Simulation summary

Ba-Sr-Zn-Al compound BaSrZnAl in #160, neutral interstitial oxygen atom (O_i), 28-atom cell, from the pure elements / HSE06 (remark: doubtful: it includes the strain energy of another functional's geometry) / defect formation enthalpy ΔHf: -4.73 eV
magnesium vanadium chloride MgV2Cl6 in #12, 2D sheet, 2 layers / LDA (remark: not the ground state) / effective mass of electrons: 1.72 m_0
TiCu2Al in Fm-3m, (110) surface, 6.3 Å film / SevenNet-l3i5 (machine-learned potential) / E_surf: 1.58 J/m^2
GeO (germanium(II) oxide) in #31, 2D sheet, 4 layers / LDA / ionization potential: 5.06 eV
Ba-Zn-Ga compound BaZnGa in #194, (11-20) facet, 8.7 Å film / r2SCAN / electronic density of states near the Fermi level (within about 0.2 eV): 0.971 states/eV per atom
fcc thulium / HSE06 / net spin moment: 1.00 Bohr magnetons per atom [expt.: Tm (phase not stated): saturation moment per atom 7.14 μB (ferromagnetic moment at about 0 K)]
Cs2 F5 Mo1 O1, thin film exposing the (100) face, about 10 Å thick ({110} on the underlying cubic axes), with Cl for the outermost F / vdW-DF-cx / largest on-site spin moment: 0.804 μB
Ba4 P2 S1 in #141, neutral interstitial fluorine atom (F_i), 28-atom cell / PBEsol (remark: doubtful: differences from other cells or methods may come from unequal k-meshes, smearings or other settings) / largest on-site spin moment: 0.135 μB
potassium lead oxide K2Pb2O3 in #199 / HSE06 / calculated maximum gap around the Fermi energy: 2.358 eV / calculated gap between the highest occupied and lowest unoccupied levels: 2.358 eV
Sc-Pd-Al compound Sc2Pd3Al in #164, (10-10) facet, 11.7 Å film / PET-OMat-S (machine-learned potential) / E_surf: 1.29 J/m^2
iron cobalt sulfide FeCo2S4 in #141, neutral sulfur vacancy (VS), 28-atom cell, from the pure elements / r²SCAN+rVV10 (remark: doubtful: the cells may be in different spin or electronic states, so their differences needn't come from the stated change) / defect formation enthalpy ΔHf: 0.73 eV
β-lead(IV) oxide, bromine at the oxygen position (BrO), 1 in 16 / r2SCAN / a: 5.096 angstrom / lattice parameter c: 3.478 angstrom / average bond length at the dopant site (3 nearest neighbors): 2.686 angstrom / relative change in mean atomic volume: 6.590 %
calcium nickel silver germanide CaNiAgGe in #129, silicon at the germanium position (SiGe), 1 in 8 / LDA (remark: doubtful: it includes the strain energy of another functional's geometry) / substitutional energy: -0.17 eV
C4 Mo2 Si1 Zr1 in #156, tantalum at the zirconium position (TaZr), 1 in 4 / r2SCAN / a: 3.425 angstrom / lattice parameter c: 10.04 angstrom / average bond length at the dopant site (4 nearest neighbors): 2.075 angstrom / relative change in mean atomic volume: -1.176 %
barium calcium tantalum oxide Ba2CaTaO6 in #12, neutral interstitial barium (Ba_i), 30-atom cell / HSE06 / electronic density of states near the Fermi level (within about 0.4 eV): 0.415 states/eV per atom
Co-Ag-Al compound Co4AgAl5 in #123, copper at the silver position (CuAg), 1 in 4 / MACE-MPA-0 (machine-learned potential) / substitutional energy: -0.13 eV